DFT results

gaseous CrF2, name: chromium difluoride; binary-encounter-Bethe (BEB) theory on Hartree-Fock orbitals with an ωB97M-V threshold (remark: not checked against measurements; Hartree-Fock's electronic state may differ from DFT's); electron collisional ionisation rate coefficient in a Maxwellian plasma with kT_e = 2 eV 3.5e-17 m³/s; electron collisional ionisation rate coefficient in a Maxwellian plasma with kT_e = 3 eV 3.8e-16 m³/s; electron collisional ionisation rate coefficient in a Maxwellian plasma with kT_e = 5 eV 3.4e-15 m³/s; electron collisional ionisation rate coefficient in a Maxwellian plasma with kT_e = 10 eV 2.3e-14 m³/s
Y-substituted polar orthorhombic ZrO2 with Y on 6.25% of cation sites and 1.56% of the O sites vacant to compensate it, Zr30Y2O63 SQS (one configuration), (001) film, in-plane strain +3% biaxial, single domain, long axis labelled 1, polarization axis labelled 3 with its sense taken from the fluorite parent; LDA (remark: not checked against measurements); d33,f (clamped film, out-of-plane) -7.64 pm/V
amorphous InGaZnO4 generated with a cooling rate of 3 K/ps, Ga atom (with a share of the trapped electrons; neighbours O at 1.86, 1.91 and 1.93 Å; nearest metal Zn at 2.54 Å; 1.45 Å from the defect) at an O vacancy (charge 0; the missing O was bonded to 1 In, 1 Ga and 2 Zn; nearest metals Ga at 1.5 Å, Zn at 1.5 Å, In at 2.2 Å, Zn at 2.5 Å and Zn at 3.6 Å); LAK ΔSCF on r2SCAN geometries (remark: not checked against measurements; a learned potential made the glass); Ga 2p core-level binding energy shift relative to the Ga average in the defect-free film -0.53 eV
CHCHCHC on Si-terminated C54-TiSi2(111); rev-vdW-DF2 (remark: the surface itself rearranges); adsorbate net charge from Bader charge analysis -2.52 e; adsorption-induced work function shift Δφ for a surface area of 1.36 nm² per adsorbate -0.22 eV; highest-frequency harmonic mode of the adsorbate 3077 cm-1
CoSi2(111) (bare, Si-Co-Si termination), Si atom (in C6H16NSi; bonded to 2 H and N, and to Co and Si of the surface) of reacted SiH3(NiPr2) (split into C6H16NSi (on Co and Si) and H (on Co and Si)), surface concentration Γ = 0.91 nm⁻²; PBEsol ΔSCF on r2SCAN+rVV10 geometries (remark: not checked against measurements; other products may be lower); Si 2p3/2 core-level shift (CLS) referenced to Si coordinated by 3 H and N in gas-phase SiH3(NiPr2), aligned to the vacuum level by adding the adsorbate-free surface's work function -1.28 eV
gas-phase dissociative ionization e⁻ + SiMe2(NC4H8) → SiMe2⁺ + NC4H8 + 2 e⁻, ligand: pyrrolidino; B2GP-PLYP-D3(BJ)//ωB97X-D3(BJ) (remark: not checked against measurements); thermodynamic energy threshold E_thr at 0 K 10.59 eV
gas-phase electron-impact dissociative ionization InCl3(AsH3) + e⁻ → AsH3⁺ + InCl3 + 2e⁻; B2GP-PLYP-D3(BJ)//ωB97X-D3(BJ) (remark: not checked against measurements); thermodynamic energy threshold E_thr at 0 K 10.34 eV
isolated neutral O–Tl atom pair, lowest state found, repulsive part of V(R), classical collision of moving O with stationary Tl, lab-frame projectile energy; scalar-relativistic r2SCAN (remark: not checked against measurements); stopping cross section due to elastic nuclear collisions at 108 eV 47.1 eV Å²; stopping cross section due to elastic nuclear collisions at 323 eV 85.7 eV Å²; stopping cross section due to elastic nuclear collisions at 1078 eV 147 eV Å²; stopping cross section due to elastic nuclear collisions at 3235 eV 212 eV Å²
amorphous oxide with a metal composition of In:Ga:Zn = 1:1:2, O atom (neighbours Ga at 1.80 Å (which has 4 O), In at 2.12 Å (4 O), Zn at 2.17 Å (4 O), Zn at 2.32 Å (4 O); 2.92 Å from the defect) at an O vacancy (charge +1; the missing O was bonded to 1 In and 2 Zn; nearest metals Zn at 2.0 Å, Zn at 2.3 Å, In at 2.3 Å, Ga at 3.3 Å and Ga at 3.5 Å); HSE06 on r2SCAN geometries (remark: not checked against measurements; a learned potential made the glass; it may ionize in a larger cell; this form is never the stable one in HSE06); ¹⁷O isotropic hyperfine coupling constant -61.2 MHz; ¹⁷O hyperfine principal value (smallest in magnitude) -51.2 MHz; oxygen-17 principal hyperfine parameter A of intermediate magnitude -51.3 MHz; largest-magnitude principal value of the ¹⁷O hyperfine tensor -81.1 MHz
amorphous In-Ga oxide (In:Ga = 2:1), O atom (bonded to 3 In and 1 Ga at 2.09 to 2.32 Å), defect-free, quenched sample 2; HSE06 on r2SCAN geometries (remark: such values missed their lab check; a learned potential made the glass); ¹⁷O NMR quadrupolar coupling parameter C_Q 1.47 MHz
substrate-free ZrO2 film 7 cation layers thick, cut parallel to the (112) plane of the tetragonal P42/nmc crystal, clean slab, indexed to a 3.6 × 3.6 × 5.2 Å bulk cell; r2SCAN+rVV10 (remark: this method missed its lab check); interlayer relaxation between cation layers 1 and 2 relative to the bulk (numbered from the surface, averaged over both faces) -16.5 %; interlayer relaxation between cation layers 2 and 3 relative to the bulk (numbered from the surface, averaged over both faces) 8.8 %; interlayer relaxation between cation layers 3 and 4 relative to the bulk (numbered from the surface, averaged over both faces) -1.5 %
elementary step CO* -> C* + O* on the W(110) surface; RPBE//rev-vdW-DF2 (remark: not checked against measurements); reaction energy for separately adsorbed reactants and products -1.53 eV
CuAl in No. 12, nickel substitutional on aluminum (Ni_{Al}), Al 4i site having Cu as its 1NN at 2.50 Å, cell setting with β = 125°; r2SCAN (remark: not checked against measurements); ΔE_f relative to the most stable Ni site (Cu-rich limit set by E_f = 0 for a native defect) 1.62 eV; ΔE_f relative to the most stable Ni site (Al-rich limit set by E_f = 0 for a native defect) 2.52 eV; relative formation energy of Ni (most stable site = 0) at chemical potentials midway between the two limits 2.07 eV
glassy In2O3, In atom (with a share of the trapped electrons; neighbours O at 2.07, 2.08 and 2.16 Å; nearest metal In at 3.05 Å; 1.76 Å from the defect) at an O vacancy (charge 0; the missing O was bonded to 4 In; nearest metals In at 1.8 Å, In at 2.2 Å, In at 2.9 Å, In at 3.0 Å and In at 3.1 Å); r2SCAN (remark: such values missed their lab check, which had only other elements; a learned potential made the glass; it may ionize in a larger cell; includes a lasting rearrangement of the glass); C_Q(¹¹⁵In) 209 MHz; electric-field-gradient (EFG) asymmetry η 0.29
SiH4 adsorbed on diamond(100)-(2×1) with one H on each dimer atom, molecular adsorbate, areal density 0.99 nm⁻²; rev-vdW-DF2//r2SCAN+rVV10 (remark: not checked against measurements); electronic adsorption energy ΔE_ads, exothermic negative -0.16 eV
gas-phase EI fragmentation pathway ZnFCl + e⁻ → ZnF + Cl⁺ + 2e⁻; PBE0-D3(BJ)//ωB97X-D3(BJ) (remark: not checked against measurements); thermodynamic energy threshold E_thr at 0 K 17.28 eV
a 2-atom Mn cluster on α-cristobalite SiO2(101) with 4.9 single silanols per nm², unreacted with the surface; HSE06+D3(BJ)//r2SCAN+rVV10 (remark: the same calculation in r2SCAN+rVV10 missed its lab check; the program warned about an electronic state; the heaped form may be barely stable, or a saddle; its magnetic state differs between methods); energy of the heaped or upright form less the flat-lying form 0.42 eV
amorphous Al2O3 with 7.2 OH per nm², reaction Si3H8 → SiH(SiH3)2* + H*, 1.11 nm² cell; r2SCAN+rVV10 (remark: this method missed its lab check on barriers; a higher saddle may lie on the way; includes a surface proton's move; one patch of a glass that a learned potential made; the slab has a lower form); ΔE‡ (from the adsorbed state) 1.48 eV
amorphous Si3N4, surface groups: 4.3 NH2/nm² + 4.3 NH/nm², reaction Ru(chd)(CO)3 → RuC9H8O3(NH2)* (in which the surface's Si-N bond parts, with what it took from the surface in brackets; Ru(chd)(CO)3 = tricarbonyl(1,3-cyclohexadiene)ruthenium) at a full inhibitor layer of acetylacetone (enol) (bound by Hacac + NH2* → C5H7O2* + NH3; 3.4 per nm²), 1.16 nm² periodic slab model; ωB97M-V//r2SCAN+rVV10 (remark: not checked against measurements; from a constrained structure, not a true saddle; its edge-sharing tetrahedra may be unusually reactive; one patch of a glass that a learned potential made; the slab has a lower form); TS energy relative to separated reactants 3.85 eV; ΔE‡ (from the adsorbed state) 4.52 eV; shift of the transition-state energy by the inhibitor, inhibited less uninhibited surface, each at its best site 2.88 eV
hydrogen-passivated (2×1) reconstruction of the silicon (001) surface, outside the reaction site, reaction SiHCl3(g) → SiCl3* + H* (dissociative adsorption; SiCl3 goes to the Si atom and H to the Ge atom) at the two atoms of one dimer (bare Si and bare Ge), 2.36 nm² simulation cell; RPBE//r2SCAN+rVV10 (remark: not checked against measurements); E_ads before reaction (negative = bound) 0.15 eV; reaction energy with the separated reactants as the zero of energy, to the product -1.13 eV
gas-phase ligand exchange Cu(acac)2 + SiH2Cl2 → Cu(acac)Cl + SiH2ClOC(CH3)(CHC(CH3)(O)), acac: acetylacetonate; transition-state theory with Eckart tunneling on PW6B95-D3(BJ)//ωB97X-D3(BJ) (remark: not checked against measurements); log10(k_∞/cm³ molecule⁻¹ s⁻¹) at 100 °C -22.2; log10(k_∞/cm³ molecule⁻¹ s⁻¹) at 200 °C -20.9; log10(k_∞/cm³ molecule⁻¹ s⁻¹) at 300 °C -20.0; log10(k_∞/cm³ molecule⁻¹ s⁻¹) at 400 °C -19.4
dissociation of adsorbed AlClF into AlF* and Cl* on Al-terminated RuAl(100); r2SCAN+rVV10//rev-vdW-DF2 (remark: this method puts whole depositions too far uphill); reaction energy for separately adsorbed reactants and products 0.36 eV
Ru(0001) (bare) vs. AlN(0001) (top Al sites: 3/4 NH2, 1/4 NH3), initial uptake of bis(ethylcyclopentadienyl)ruthenium after the inhibitor 3-hexyne (100 Pa; a full layer wherever it stays), precursor pressure at the surface 10 Pa; transition-state theory on rev-vdW-DF2//r2SCAN+rVV10 (no better than guessing on published processes) (remark: this method missed its lab check on sticking probabilities; first steps on ideal surfaces, not a film's selectivity; this approach missed its lab check on selectivity; uptake on AlN may be too low; uptake on Ru(0001) is rough); base-10 logarithm of the uptake rate on Ru(0001) relative to AlN at 150 °C 17.2; base-10 logarithm of the uptake rate on Ru(0001) relative to AlN at 250 °C 13.7; base-10 logarithm of the uptake rate on Ru(0001) relative to AlN at 350 °C 11.3
ferroelectric o-phase (Pca21) Hf0.5Zr0.5O2 (111) layer between two grounded Ru (0001) contacts, 6 cation planes thick, ordered alloy, hcp Ru strained to fit the film, abrupt single-domain model, polarization counted from cubic fluorite, polarized from bottom to top, with one O vacancy in the outermost layer at the top interface, one per 45 Å², neutral cell, planes counted from the interface that the polarization points away from; r2SCAN+rVV10 (remark: not checked against measurements); change in band position relative to the Fermi level in cation plane 1 on introducing the defect -0.02 eV; change in band position relative to the Fermi level in cation plane 2 on introducing the defect -0.05 eV; change in band position relative to the Fermi level in cation plane 3 on introducing the defect -0.08 eV; change in band position relative to the Fermi level in cation plane 4 on introducing the defect -0.10 eV; change in band position relative to the Fermi level in cation plane 5 on introducing the defect -0.11 eV; change in band position relative to the Fermi level in cation plane 6 on introducing the defect -0.02 eV